Simulation summary

HSE06 on r2SCAN geometries gives an O atom (bonded to 2 Ga and 1 Zn at 1.85 to 1.99 Å) in amorphous gallium zinc oxide with an atomic Ga:Zn ratio of 5:1 (defect-free, quenched sample 6) (remark: such values missed their lab check; a learned potential made the glass) a quadrupole coupling C_Q of ¹⁷O of 5.16 MHz.
HSE06 on r2SCAN geometries predicts that an O atom (bonded to 2 In and 1 Ga at 1.87 to 2.11 Å) in amorphous In-Ga-Zn oxide (In:Ga:Zn = 5:1:3) (defect-free, quenched sample 5) (remark: such values missed their lab check; a learned potential made the glass) has a quadrupole coupling C_Q of ¹⁷O of 6.00 MHz.